First-principles data

compound; symmetry; case; theory; remark; result
LaRe₂Si₂; Imma; r2SCAN-optimized geometry with lattice parameters a < b < c; HSE; -; mean Fermi velocity vF 5.06 ×10⁵ m/s
1,2,4-triazole adsorbed on dried amorphous SiO2, with strained, exposed Si and 1.4 free OH per nm²; -; molecular adsorbate, areal density 0.69 nm⁻²; RPBE-D3//r2SCAN+rVV10; "the same calculation in r2SCAN+rVV10 missed its lab check; one small patch, and a learned potential made the glass; the surface is metastable, as it has a lower form"; Ead (negative values indicate attraction to the surface) -1.53 eV
solid Ti(C14H25N2)2(NMe2)2 (C14H25N2 has SMILES CC(=NC1CCCCC1)[N-]C1CCCCC1); -; molecules packed in space group P21, Z(primitive) = 2; rev-vdW-DF2; -; "mean distance between bonded titanium and nitrogen atoms 2.109 angstrom; shortest C···H contact between neighbouring molecules 2.76 angstrom; closest intermolecular H···H contact 2.22 angstrom; closest intermolecular C···C contact 3.61 angstrom"
rutile TiO2 with 2 Sc for Ti and 2 F for O in 8 formula units; -; lowest arrangement found, stress-free, space group P1, the ideal rutile cell's axes a ≤ b, single domain at 0 K and fixed strain; GGA-PBEsol; "the same calculation in r2SCAN+rVV10 missed its lab check; the cell is polar, so this may be a frozen ferroelectric's response; undoped rutile TiO2 comes out much too soft"; "average static permittivity ⟨εs⟩ 65.8; static dielectric constant along a 75.8; static relative permittivity along the b axis 71.7; c-axis static dielectric constant 49.9"
amorphous Al₂O₃ film surface with an areal OH density of 7.2/nm²; -; reaction O-H* + ZnEt2 → O-ZnEt* + C2H6 (ZnEt2 = diethylzinc), 1.11 nm² surface unit cell, gas-phase pressure of 10 Pa; transition-state theory on ωB97M-V//r2SCAN+rVV10; "not checked against measurements; one patch of a glass that a learned potential made; the slab has a lower form"; "Arrhenius-form activation energy for release of the gaseous product from the surface at 250 °C 0.23 eV; log10 k in s⁻¹ for the product desorption step at 250 °C 12.7"
H segregated to the Σ3 (112)[11̄0] coherent twin STGB in body-centred cubic Mo; -; interstitial occupancy, solute areal density of 8.22×10¹⁴ cm⁻²; LAK + Landauer transport; "the same calculation in r2SCAN missed its lab check on pure metals' clean boundaries; the functionals differ widely on the added resistance"; "solute-induced increase in specific grain boundary resistance 0.068 fΩ m²; AR 0.735 fΩ m²; average electron reflection coefficient 45.8 %; conductance per area from the Landauer formula 0.6237 ×10¹⁵ S/m²"
RuAl; Pm3̄m; -; PBEsol + non-self-consistent spin-orbit coupling on rescaled r2SCAN geometries; not checked against measurements; bulk ballistic G/A along [001] (T = 300 K) 1.26 ×10¹⁵ S/m²
bare (110) face of tungsten; -; inhibitor layer of diethyl disulfide (bound by Et2S2 → 2 C2H5S*), surface cell area 1.48 nm²; rev-vdW-DF2//r2SCAN+rVV10; r2SCAN+rVV10 missed its lab check on layers' densities and losses; coverage at saturation, defined by site exhaustion or by further molecules gaining over 2.1 eV less than the first 2.7 molecules per nm²